crystal & case & theory & remark & result \\
\hline
MgCp2 adsorbed on α-cristobalite SiO2(101) with 2.4 OSiMe3 and 2.4 OH per nm² & coverage 0.61 × 10¹⁴ cm⁻², molecular state & r2SCAN+rVV10 & one of several forms of this termination & net Bader charge on the adsorbate 0.00 e; vacuum level shift on adsorption 0.03 eV \\
SiCl(CH$_3$)$_2$* on Cu(111) & - & rev-vdW-DF2 & - & net Bader charge on the adsorbate -0.05 e; work function change on adsorption (one adsorbate per 0.9 nm²) -0.41 eV; highest harmonic wavenumber of the adsorbate 3023 cm-1 \\
NH2 adsorbed on Mo(110) precovered with 2.7 CH2CHCH2 per nm² & 1.12 nm² cell & rev-vdW-DF2 & - & net Bader charge on the adsorbate -0.54 e; work function change on adsorption -0.19 eV; highest harmonic wavenumber of the adsorbate 3398 cm-1 \\
CNH$_2$ adsorbed at the Al-terminated γ-TiAl(110) surface & - & rev-vdW-DF2 & - & net Bader charge on the adsorbate -1.87 e; work function change on adsorption (one adsorbate per 1.37 nm²) -0.39 eV; highest harmonic wavenumber of the adsorbate 3340 cm-1 \\
aniline adsorbed on fluorinated rutile TiO2(110), with 5.2 terminal F and 5.2 bridging F per nm² & coverage 0.87 × 10¹⁴ cm⁻², molecular state & r2SCAN+rVV10 & the gap nearly closes, so it's sensitive to the cell and method; the surface is metastable, as it has a lower form & net Bader charge on the adsorbate 0.67 e; vacuum level shift on adsorption -1.61 eV; magnitude of the adsorbate's Hirshfeld spin moment 0.66 μB \\
[Ir(cyclo-CCHCHCHCH)(C$_2$H$_4$)$_2$] adsorbed on the (111) surface of iridium & - & rev-vdW-DF2 & - & net Bader charge on the adsorbate 0.10 e; work function change on adsorption (one adsorbate per 1.61 nm²) -1.07 eV; highest harmonic wavenumber of the adsorbate 3121 cm-1 \\
CO$_2$ on clean α-Al$_2$O$_3$(0001) & coverage 0.73 × 10¹⁴ cm⁻², molecular state & r2SCAN+rVV10 & - & net Bader charge on the adsorbate -0.34 e; vacuum level shift on adsorption 0.21 eV \\
PF on Ni/Si-terminated NiSi(111) & - & rev-vdW-DF2 & - & net Bader charge on the adsorbate -0.85 e; work function change on adsorption (one adsorbate per 1.16 nm²) 0.16 eV; highest harmonic wavenumber of the adsorbate 698 cm-1 \\
Ni(111) with adsorbed cyclo-CH$_2$CH$_2$CH$_2$CH$_2$CH & - & rev-vdW-DF2 & - & net Bader charge on the adsorbate -0.21 e; work function change on adsorption (one adsorbate per 0.85 nm²) -1.22 eV; highest harmonic wavenumber of the adsorbate 2997 cm-1 \\
HfCl$_4$ on the fluorinated (111) surface of bixbyite Y$_2$O$_3$ carrying 3.1 bridging F atoms per nm² & coverage 0.52 × 10¹⁴ cm⁻², molecular state & r2SCAN+rVV10 & partly dissociated, with a bond stretched by over 18% & net Bader charge on the adsorbate -0.33 e; vacuum level shift on adsorption 1.09 eV \\
SiI$_2$OH on the Mo/Si-terminated (110) surface of tetragonal MoSi$_2$ & - & rev-vdW-DF2 & - & net Bader charge on the adsorbate -0.48 e; work function change on adsorption (one adsorbate per 1.25 nm²) 0.00 eV; highest harmonic wavenumber of the adsorbate 3704 cm-1 \\
HNEtMe adsorbed on hydroxylated monoclinic ZrO2(-111), with 4.5 bridging OH per nm² & coverage 0.75 per nm², intact & r2SCAN+rVV10 & - & net Bader charge on the adsorbate 0.05 e; vacuum level shift on adsorption -0.42 eV \\
tricarbonyl(1,3-cyclohexadiene)ruthenium adsorbed on bare β-Mo2N(001) & coverage 0.69 × 10¹⁴ cm⁻², molecular state & r2SCAN+rVV10 & the surface is metastable, as it has a lower form; at best metastable, as a reacted form is lower in r2SCAN+rVV10 & net Bader charge on the adsorbate -2.19 e; work function change on adsorption -0.06 eV \\
Pt(MeCp)Me3 adsorbed on β-Si3N4(0001) with 6.0 NH2 and 6.0 NH per nm² & coverage 0.67 × 10¹⁴ cm⁻², molecular state & r2SCAN+rVV10 & - & net Bader charge on the adsorbate -0.01 e; vacuum level shift on adsorption 0.08 eV \\
RhCp(CO)2 adsorbed on Rh(111) precovered with 3.8 NH per nm² & supercell area of 1.57 nm² & rev-vdW-DF2 & - & net Bader charge on the adsorbate -0.25 e; work function change on adsorption -0.07 eV; highest harmonic wavenumber of the adsorbate 3160 cm-1 \\
NH$_3$/O-terminated TiN(111), the O filling every site of the would-be next N layer & coverage 1.08 × 10¹⁴ cm⁻², molecular state & r2SCAN+rVV10 & an idealized termination & net Bader charge on the adsorbate 0.16 e; work function change on adsorption -1.51 eV \\